First-principles data

- BaTiNb2O8 [No. 164], uniaxial strain ε = -1.5% along [11-20]: r2SCAN average high-frequency dielectric constant 3.889, zero-frequency electronic refractive index (directional average) 1.972
- BaCu2GeS4 [No. 152], (0001) plane strained biaxially by +0.8%: PBEsol (remark: doubtful) average high-frequency dielectric constant 8.469, zero-frequency electronic refractive index (directional average) 2.910